Simulation summary

Crystal  Symmetry  System  Theory  Electronic DOS in a window of about ±0.2 eV centered on the Fermi energy [states/eV per atom]
ZrTi₂C₃(101̄0)  P3̄m1  5.5 Å thick  DFT (PBE)  0.792